DFT results

## gas-phase reaction SiMe2(NMe2)2 + NH3 → SiMe(NH2)(NMe2)2 + CH4
transition-state theory on r2SCAN-D4//PBE0-D3(BJ) results
remark: not checked against measurements; the barrier from the reactants' complex may be much higher
log10(k_obs/s⁻¹) under pseudo-first-order conditions, 100 Pa co-reactant, 200 °C: -21.1
log10(k_obs/s⁻¹) under pseudo-first-order conditions, 100 Pa co-reactant, 300 °C: -17.0
log10(k_obs/s⁻¹) under pseudo-first-order conditions, 100 Pa co-reactant, 400 °C: -14.1

## the gas-phase reaction La(OMe)3 + NH3 → La(NH2)(OMe)2 + MeOH
transition-state theory on PBE0-D3(BJ)//ωB97M-V results
remark: not checked against measurements; the saddle lies below the separated products; the reactants first form a complex; the barrier from the reactants' complex may be much higher
log10(k_obs/s⁻¹) under pseudo-first-order conditions, 100 Pa co-reactant, 200 °C: -1.7
log10(k_obs/s⁻¹) under pseudo-first-order conditions, 100 Pa co-reactant, 300 °C: 0.0
log10(k_obs/s⁻¹) under pseudo-first-order conditions, 100 Pa co-reactant, 400 °C: 1.2

## the gas-phase reaction SnMe(NMe2)3 + NH3 → Sn(NH2)(NMe2)3 + CH4
transition-state theory on ωB97M-V//PBE0-D3(BJ) results
remark: not checked against measurements; the barrier from the reactants' complex may be much higher
log10(k_obs/s⁻¹) under pseudo-first-order conditions, 100 Pa co-reactant, 200 °C: -16.3
log10(k_obs/s⁻¹) under pseudo-first-order conditions, 100 Pa co-reactant, 300 °C: -13.0
log10(k_obs/s⁻¹) under pseudo-first-order conditions, 100 Pa co-reactant, 400 °C: -10.6

## the gas-phase reaction Zn(OiPr)2 + H2S → Zn(OiPr)(SH) + iPrOH
transition-state theory on CCSD(T)//PBE0-D3(BJ) results
remark: not checked against measurements; the reactants first form a complex; the barrier from the reactants' complex may be much higher
log10(k_obs/s⁻¹) under pseudo-first-order conditions, 100 Pa co-reactant, 200 °C: 3.4
log10(k_obs/s⁻¹) under pseudo-first-order conditions, 100 Pa co-reactant, 300 °C: 3.2
log10(k_obs/s⁻¹) under pseudo-first-order conditions, 100 Pa co-reactant, 400 °C: 3.0